HSE06 ΔSCF on r²SCAN geometries run on indium gallium zinc oxide (InGaZnO4) in No. 10, Ga–Li complex (GaZn–LiZn), Ga and Zn ordered in rows, charge 0, atom: Ga with 5 O at 1.88 to 2.13 Å, part of the defect (remark: such values missed their lab check, which had only other elements) finished: Ga 2p BE shift vs. pristine crystal = 0.21 eV